First-principles data

Crystal & System & Theory & Remark & Result \\
\hline
Si on C's site near the interface of nitrided SiO2 on the polar faces of 4H-SiC & 3.1 Å into the 4H-SiC from interface 2, the C face, (000-1), of 4H-SiC against nitrided SiO2, at a site bonded to 4 Si, Fermi level at the VBM of 4H-SiC, against Si and graphite & HSE & one site in one model; not checked against measurements & E$_{f}$ (q = 0) 3.32 eV; E$_{f}$ (q = -1) 6.34 eV; E$_{f}$ (q = -2) 8.78 eV \\
SiHI2 adsorbed on Ru/Si-terminated CsCl-type RuSi(110) precovered with 16.5 Ru per nm² & surface cell area 0.97 nm² & optB88-vdW//rev-vdW-DF2 & the same calculation in rev-vdW-DF2 missed its lab check on clean surfaces; the program warned about an electronic state; an adsorbed state may be short-lived & E$_{f}$ [HI(g)/SiH$_{4}$(g)/H$_{2}$(g) reference] -3.18 eV; change in E$_{ads}$ with respect to the pristine surface (positive = less strongly bound) 0.27 eV \\
Al(C$_{2}$H$_{5}$)Cl adsorbed on the Al/Cu-terminated (001) surface of η2-CuAl, indexed with b < c < a & - & rev-vdW-DF2 & this method missed its lab check & formation energy referenced to solid Al and gas-phase CH$_{4}$, HCl and H$_{2}$ -0.89 eV \\
c-CH$_{2}$CH$_{2}$CH$_{2}$CHCHCH/Ir(100) & - & rev-vdW-DF2 & this method missed its lab check & ΔE$_{f}$ [CH$_{4}$(g)/H$_{2}$(g) reference] 3.48 eV \\
CHNC(CH$_{3}$)NCH on Al/Ru-terminated RuAl(110) & - & r2SCAN+rVV10//rev-vdW-DF2 & the same calculation in rev-vdW-DF2 missed its lab check; some starts fell apart, so it may be short-lived; the slab's lower magnetic state isn't used & E$_{f}$ [CH$_{4}$(g)/NH$_{3}$(g)/H$_{2}$(g) reference] 4.57 eV \\
HCOO on Ru(10-15) + 1.2 chd/nm² precoverage & 1.69 nm² cell, chd: 1,3-cyclohexadiene & RPBE//rev-vdW-DF2 & the same calculation in rev-vdW-DF2 missed its lab check on clean surfaces & E$_{f}$ [H$_{2}$O(g)/CH$_{4}$(g)/H$_{2}$(g) reference] 0.99 eV \\
CH$_{3}$CHI adsorbed on Rh(111) precovered with 1.3 hfac per nm² & 1.57 nm² cell, hfac: hexafluoroacetylacetonate & r2SCAN+rVV10//rev-vdW-DF2 & the same calculation in rev-vdW-DF2 missed its lab check on clean surfaces; the slab's lower magnetic state isn't used & E$_{f}$ [CH$_{4}$(g)/HI(g)/H$_{2}$(g) reference] -0.01 eV \\
CH3CH(CH3)NCCH3 adsorbed on Al/Cu-terminated θ-CuAl2(101) & - & rev-vdW-DF2 & this method missed its lab check & E$_{f}$ [CH$_{4}$(g)/NH$_{3}$(g)/H$_{2}$(g) reference] 3.54 eV \\